Simulation summary

Formula	Space group	Case	Functional	Remark	Surface energy [J/m²]
monoclinic Cs₂Li₃At₅	No. 12	(0 1 0)-oriented surface, film thickness 7.2 Å	HSEsol	doubtful: it includes the strain energy of another functional's geometry	0.14